[r2SCAN meta-GGA] baddeleyite (ZrO2), Co hopping between interstitial positions, path: the lowest for long-range travel within one plane, charge +3 (remark: a change of spin could lower the barrier; a rival form or path lies close; the supercell may bias an open shell's anisotropy; not checked against measurements): ∂Em/∂ε_biax in the (001) plane, tensile strain positive = 22 meV/%, dE_m/dε (uniaxial stress ∥ [100], tensile ε > 0) = -74 meV/%
[r2SCAN meta-GGA] ZrSiO4 (I41/amd), Ni migration by the interstitial mechanism, path: the lowest for long-range travel along one line, charge +2 (remark: the supercell may bias an open shell's anisotropy; not checked against measurements): ∂Em/∂ε_biax in the (001) plane, tensile strain positive = -90 meV/%, dE_m/dε (uniaxial stress ∥ [100], tensile ε > 0) = -43 meV/%
[r2SCAN meta-GGA] Si2N2O (Cmc21, #36), Cr hopping between interstitial positions, path: the lowest for long-range travel along one line, charge +1 (remark: the supercell may bias an open shell's anisotropy; not checked against measurements): ∂Em/∂ε_biax in the (001) plane, tensile strain positive = -90 meV/%, dE_m/dε (uniaxial stress ∥ [100], tensile ε > 0) = -2 meV/%